W$_{7}$Co$_{6}$ (R$\bar{3}$m), +1.2% biaxial strain in the (10-10) plane; r2SCAN meta-GGA; (10$\bar{1}$0) out-of-plane strain -1.103 %
CeZnPO (R-3m), +0.75% biaxial strain in the (10-10) plane; DFT (PBEsol); (10$\bar{1}$0) out-of-plane strain -0.502 %
Zr3TaNb8 (R3m), +0.5% biaxial strain in the (10-10) plane; r2SCAN meta-GGA; (10$\bar{1}$0) out-of-plane strain -0.678 %
SrZnO2 (R-3m), -2% biaxial strain in the (10-10) plane; HSE06 hybrid DFT; (10$\bar{1}$0) out-of-plane strain 1.921 %